Simulation summary

| Crystal | Case | Method | Remark | Result |
|---|---|---|---|---|
| intrinsic stacking fault (ISF) on (111) in random fcc Ag0.917Zn0.083 | without segregation | r2SCAN | this method missed its lab check | stacking fault energy 12.2 mJ/m² |
| (Si2Ga)≡N• dangling bond near the Si3N4/polar Al0.25Ga0.75N interfaces | 1.1 Å into the amorphous Si3N4 from interface 1, the metal face, (0001), of Al0.25Ga0.75N against Si3N4, total charge 0, reaction: N• + H2 → N-H + H | HISS + transition-state theory with a kT/h prefactor | one path at one site in one model; the released atom ends up bonded, not free; not checked against measurements | log10(kf/s⁻¹) with zero-point energy correction at 125 °C 11.0; log10(kf/s⁻¹) with zero-point energy correction at 400 °C 12.0; log10(k_rev/s⁻¹) with zero-point energy correction at 125 °C -12.6; log10(k_rev/s⁻¹) with zero-point energy correction at 400 °C -2.0 |
| amorphous In-Ga-Zn oxide (In:Ga:Zn = 1:4:1) | O vacancy (charge +1; the missing O was bonded to 1 In, 1 Ga and 1 Zn; nearest metals In at 2.0 Å, Ga at 2.1 Å, Zn at 2.2 Å, Ga at 3.3 Å and Ga at 3.7 Å) | r2SCAN | not checked against measurements; a learned potential made the glass; this form is never the stable one in HSE06 | standard deviation of the complete electron paramagnetic resonance line shape from hyperfine coupling to indium, gallium and hydrogen nuclei 437.5 mT; rms width of the whole ESR spectrum from In, Ga and H hyperfine coupling with the dominant nucleus omitted 8.9 mT; spin participation ratio (as a fraction of a cell of about 170 atoms) 0.035 |
| aqueous [Al(C3H7NO2)(OH)(H2O)4]²⁺ | octahedral, singlet, ligand bound by 1 carboxyl O, protonated at amine N; ligand, in any protonation state: β-alaninate | B3LYP-D4/C-PCM with no outer waters | - | bond distance d(O–H) for the H with the most positive atomic charge 0.972 Å; ZPVE 597.9 kJ/mol; aluminum coordination number (CN) 6 |